Simulation summary

Ni8Ga2Sb in C2/m, (001) surface, 10.9 Å film
functional: DFT-PBEsol
calculated energy gap: 0.00 eV

trigonal ZnCd<sub>3</sub>S<sub>3</sub>Te(11-20) in P3m1, 6.2-Å-thick slab
functional: HISS
calculated energy gap: 3.00 eV